DFT results

harmonic transition-state theory on rev-vdW-DF2 predicts that the reaction HCl* → Cl* + H* on Si-terminated CoSi2(111) precovered with 8.1 Cl per nm² (1.12 nm² cell) (remark: this method missed its lab check on clean surfaces' barriers; the surface itself rearranges; the barrier may be too high, as the path starts above the reactants' lowest state) has a log10 of the forward rate constant in s⁻¹ (200 °C) of -7.5, a log10 of the forward rate constant in s⁻¹ (300 °C) of -4.3, a log10 of the forward rate constant in s⁻¹ (400 °C) of -2.1 and a log10 of the backward rate constant in s⁻¹ (300 °C, per site at unit coverages) of 2.7.
harmonic transition-state theory on RPBE//rev-vdW-DF2 predicts that the surface reaction AlClI2* → AlI2* + Cl* on the Al-terminated γ-TiAl(110) surface has a log10 of the forward rate constant in s⁻¹ (200 °C) of 11.1, a log10 of the forward rate constant in s⁻¹ (300 °C) of 11.4, a log10 of the forward rate constant in s⁻¹ (400 °C) of 11.6, a log10 of the backward rate constant in s⁻¹ (300 °C, per site at unit coverages) of 11.3 and a log10 of the reaction probability per collision from the gas (300 °C) of 0.0.